formula, space group, functional, remark, hole mass (harmonic mean over directions) [m_e]
K2Na2HgAs2, R-3m, DFT-LDA, doubtful, 0.997